DFT results

Within r2SCAN+U+rVV10, K2MnAuF8 [C2/m, No. 12] is found to have a magnetization M of 0.0 μB per atom. Within PBE, Cs2Be3S4 [Ibam, No. 72] is found to have a calculated density of 3.53 g/cc and an energy of cohesion of 3.86 eV per atom. Within r²SCAN, PmPd6Zn [Fm-3m, No. 225] (remark: 4f moments left out) is found to have a magnetization M of 0.0 μB per atom. L21 Ru2FeSi was studied in r2SCAN+rVV10, where its mean atomic volume equals 13 A^3/atom. Cu3AlS4 [P-43m, No. 215] was studied in r2SCAN+rVV10, where its formation energy equals -0.6 eV per atom. Within HSE06, Fe2OCl4 [C2/m] is found to have a mean atomic volume of 27 A^3/atom. Within r2SCAN+rVV10, Li2Ti2NbF15 [I4/m] is found to have a magnetization M of 0.0 μB per atom. Within HSE06, Al2SeS2 [C2/m] is found to have a mean atomic volume of 20 A^3/atom.